Computed values

When the gas-phase ion-pair formation e⁻ + Hf(NH2)3 → Hf(NH2)2⁺ + NH2⁻ + e⁻ is calculated with CCSD(T)//ωB97X-D3(BJ) (remark: not checked against measurements), the thermochemical threshold at 0 K is 9.94 eV.
We ran r2SCAN+rVV10 on Al-substituted wurtzite Ga0.75Sc0.25N (33.3% cation-site substitution) (zero pressure, one Ga20Al16Sc12N48 SQS) and found that its a is 3.246 Å and its c-axis lattice constant is 5.109 Å.
We ran PBEsol + Landauer transport on Sn in the Σ = 5 (310) symmetric tilt boundary of fcc Rh, tilt axis [001] (substitutional at Rh site, 4.38 solute atoms/nm²) (remark: the same calculation in r2SCAN missed its lab check on pure metals' clean boundaries; the solute changed the boundary's structure; may not be converged) and found that its segregation-induced change in GB specific resistance is 0.095 fΩ m², its specific resistance is 0.638 fΩ m², its average electron reflection coefficient is 60.0 % and its Landauer conductance per unit area is 0.9397 ×10¹⁵ S/m².
We ran PBEsol ΔSCF on r2SCAN+rVV10 geometries on an F atom (bonded to 2 Al of the surface) of reacted PF5 (split into F4HOP (with OH from the slab, with no bond to the surface) and F (on Al)) on hydroxylated α-Al2O3(0001) (15.3 bridging OH/nm²) (at a coverage of 0.73/nm²) (remark: not checked against measurements; other products may be lower) and found that its shift in fluorine 1s binding energy from the average for nonequivalent fluorine atoms bonded to phosphorus in PF5 vapor is -5.32 eV.
We ran HSE06-D3(BJ)//r2SCAN+rVV10 on the reaction Zr(C2H5)2* + F* + Zn(C2H5)2(g) → Zr(C2H5)3* + ZnF(C2H5)(g) at a top Zr atom (originally bonded to already come out onto the surface, 6.4 Å from its site, and has 6 F) on F-covered monoclinic ZrO2(-111), 18.0 F atoms/nm² (after surface restructuring, in a cell of 1.33 nm²) (remark: not checked against measurements; includes a rearrangement of the surface; the surface has many rebuilt forms, and lower ones may exist; the surface is metastable, as it has a lower form) and found that its reaction energy of ligand uptake is 1.37 eV.
When Be/O co-substituted wurtzite Al0.67Sc0.33N (4.17% of cation sites Be, 4.17% of anion sites O) (zero pressure, one Al30Sc16Be2N46O2 SQS) is calculated with r2SCAN+rVV10, the mean Born effective charge of aluminum at right angles to the c axis is 2.63 e, the average Born effective charge of Al along the c axis is 2.76 e, the mean Born effective charge of scandium at right angles to the c axis is 3.00 e, the average Born effective charge of Sc along the c axis is 3.28 e, the mean Born effective charge of beryllium at right angles to the c axis is 1.72 e and the average Born effective charge of Be along the c axis is 1.93 e.
When a Cl atom (in ClMoO2; bonded to Mo) of the adsorbed product of the step Si-H* + MoO2Cl2 → Si-MoO2Cl* + HCl on Si(111) surface with each outermost Si atom capped by one H atom (at a coverage of 0.87/nm²) is calculated with r2SCAN on r2SCAN+rVV10 geometries (remark: the product may have lower forms; less sure, as electrons probably drifted into a level that the hole pulls down), the Bader charge of Cl with the core hole (hole charge included) is 0.10 e and the change in adsorbate Bader electron population from the ground state to the core-hole state (overestimates electron transfer) is 0.42.
We ran ωB97M-V/C-PCM//B3LYP-D4 on the aqueous reaction H2O + SiH2(OH)(SiH2F) → SiH3F + SiH2(OH)2 (undissociated molecules at 1 mol/L in pure water, no explicit solvent) (remark: checked against only a few measurements) and found that its ΔG_rxn at 25 °C is -131.6 kJ mol⁻¹.
When the reaction [C5H9O2]* + MoO2Cl2 → Cl* + [C5H9O2]MoO2Cl at a full inhibitor layer of pivalic acid (bound by tBuCOOH + NH2* → C5H9O2* + NH3; 3.4 per nm²) on amorphous Si3N4 with 4.3 NH2 and 4.3 NH per nm² (1.16 nm² cell, gas at 10 Pa) is calculated with transition-state theory on rev-vdW-DF2//r2SCAN+rVV10 (remark: not checked against measurements; a higher saddle may lie on the way; an unconfirmed saddle; its edge-sharing tetrahedra may be unusually reactive; one patch of a glass that a learned potential made; the by-product is still bonded; the slab has a lower form; with estimated vibrations), the log10 of the net rate per site in s⁻¹ at 250 °C, ignoring competing reactions is -20.9, the log10 of the net rate per site in s⁻¹ at 400 °C, ignoring competing reactions is -16.3 and the log10 of the net rate per site in s⁻¹ at 550 °C, ignoring competing reactions is -13.4.
When a neutral Cl atom interacting with a neutral Ga atom in vacuum (best candidate found for the electronic ground state) is calculated with scalar-relativistic r2SCAN, the E_HOMO at R = 0.2 Å is -4.08 eV, the E_HOMO at R = 0.25 Å is -2.85 eV, the E_HOMO at R = 0.3 Å is -4.20 eV, the E_HOMO at R = 0.35 Å is -3.85 eV, the E_HOMO at R = 0.4 Å is -3.64 eV and the E_HOMO at R = 0.45 Å is -3.83 eV.
When one B atom captured by the Si monovacancy in RuSi (Pm-3m) (B coordinated by 4 Ru and 1 Si, vacancy formation energy included, B from B2H6 releasing H2, removed Si referenced to elemental Si) is calculated with DFT-r2SCAN (remark: not checked against measurements), the heat of solution without zero-point correction is 1.71 eV and the heat of solution with zero-point correction is 1.36 eV.
When single Y atom on a freestanding h-BN sheet, one layer thick, with one B atom removed is calculated with rev-vdW-DF2 on r2SCAN+rVV10 geometries (remark: not checked against measurements; leaving the opening costs more), the penetration barrier through the sheet from the landing site is 3.37 eV.
When polar orthorhombic (Pca21) HfO2 with Ti on 6.25% of the cation sites (clamped to the polar phase's (111) plane at +2% biaxial strain, in its own lowest orientation, one quasi-random Hf30Ti2O64 cell) is calculated with HSE06 on r2SCAN+rVV10 geometries (remark: not checked against measurements), the computed band gap (counting any defect levels) is 4.66 eV.
We ran DD-PBE0 on F on O's site in amorphous In-Ga oxide (In:Ga = 2:1) (at an O site originally bonded to In at 2.12 Å, In at 2.15 Å, In at 2.24 Å, In at 2.26 Å) (remark: a learned potential made the glass; not checked against measurements; one site in one model) and found that its energy of the oxygen vacancy filling reaction with half a molecule of F2 (defect charge 0 unfilled and +1 filled, Fermi level at the conduction band minimum, negative if favoured) is -4.38 eV and its energy of the oxygen vacancy filling reaction with half a molecule of F2 (defect charge +2 unfilled and +1 filled, Fermi level at the conduction band minimum, negative if favoured) is -4.87 eV.
When the transfer of one hydrogen atom from HCOOH* to the surface, leaving COOH*, on Mo(110) initially covered with 2.3 Cp rings/nm² (surface cell area 1.75 nm²) is calculated with rev-vdW-DF2, the d(C–H) at the transition state for the bond being cleaved is 1.44 Å, the magnitude of the imaginary vibrational wavenumber at the saddle point, slab kept rigid is 608 cm⁻¹, the Bader charge on the adsorbate in the transition state (net) is -1.05 e and the ZPVE correction to the forward barrier height is -0.12 eV.
When the step along [011] on the Al-ended (100) surface of NiAl (Pm-3m) (unreconstructed, one layer high, from the vicinal (6 -1 1) surface with terraces 12.2 Å wide, second lowest-energy edge termination in PBEsol at midway chemical potentials, whose least coordinated atom is Al with 6 neighbours, stoichiometric) is calculated with DFT-PBEsol (remark: the same calculation in r2SCAN+rVV10 missed its lab check), the E_step per period along the step is 418 meV and the step formation energy β per unit length is 103.2 meV/Å.
When an O atom (bonded to 1 In and 3 Zn; 3.03 Å from the defect) at an O vacancy (charge +2; the missing O was bonded to 1 Ga and 3 Zn; nearest metals Zn at 1.8 Å, Zn at 2.3 Å, Zn at 2.3 Å, Ga at 2.3 Å and Ga at 3.2 Å) in amorphous In-Ga-Zn-O (In:Ga:Zn = 1:1:4) is calculated with HSE06 on r2SCAN geometries (remark: such values missed their lab check; a learned potential made the glass; includes a lasting rearrangement of the glass), the nuclear quadrupole coupling constant C_Q of ¹⁷O is 3.92 MHz.
We ran r2SCAN+rVV10 on one Mg atom on free-standing graphene with a six-atom hole (one ring) whose 6 rim atoms each carry one F (where it lands) (remark: this method missed its lab check) and found that its distance of the atom from the monolayer mid-plane is 1.89 Å.
When a surface N atom (bonded to Al, and to W of the adsorbate; accepting an H bond from N; level with the adsorbate-free surface's top heavy atom) beside the adsorbed product of the step N-H* + WF6 → N-WF5* + HF on AlN(10-10) with one NH2 on each surface Al atom and one H on each surface N atom (at a coverage of 1.08/nm²) is calculated with HSE06 ΔSCF on r2SCAN+rVV10 geometries (remark: its lab check passed, but had no case like this; the product may have lower forms), the N 1s core-electron binding energy (CEBE) from the adsorbate-free substrate's vacuum level on a scale anchored to one measured line is 400.73 eV and the N 1s chemical shift referenced to the substrate's own N 1s line is -0.21 eV.
We ran r2SCAN with HSE06 band edges on an interstitial silver atom in rutile (TiO2) (dopant-favourable growth limit, μ_Ag − μ_Ag(elemental) = 0 eV) (remark: a lower state may be missing; not checked against measurements) and found that its defect formation energy of the +3 charge state for EF at the valence band edge is -1.35 eV.
When gaseous GeF3I (name: trifluoroiodogermane) is calculated with CCSD(T)//ωB97X-D3(BJ) (remark: not checked against measurements), the ionization energy (adiabatic) is 10.62 eV and the adiabatic EA is 1.92 eV.
When hafnium substituting for indium in cubic InAs (F-43m) (q = +1, n_def = 1 × 10²⁰ cm⁻³, no scattering by free carriers) is calculated with PBEsol (partly with r2SCAN force constants) + T-matrix and Boltzmann transport (remark: the same calculation in r2SCAN missed its lab check on dopants that give free carriers; the defect's scattering is probably a little low; the host's gap nearly or wholly closes in this functional), the κL (300 K, defect IFC perturbation only) is 13.2 W/mK.
When a Si atom (in C3H9Si; bonded to 3 C, and to P of the surface) of the adsorbed product of the step SiMe3(NMe2) → SiMe3* + NMe2* on pristine InP(110) (at a coverage of 0.68/nm²) is calculated with HSE06 ΔSCF on r2SCAN+rVV10 geometries (remark: not checked against measurements; the product may have lower forms), the Si 2p3/2 core-level shift relative to Si bonded to N and 3 C in gas-phase SiMe3(NMe2) is -0.74 eV.
We ran RPBE on the Rh vacancy on Rh-terminated Pnma Rh2Si(100) (without reconstruction, thermodynamically most stable termination) (remark: not checked against measurements; a lower form of the defect may exist) and found that its effective energy of formation at 300 °C with respect to the bulk stoichiometric crystal is 0.31 eV.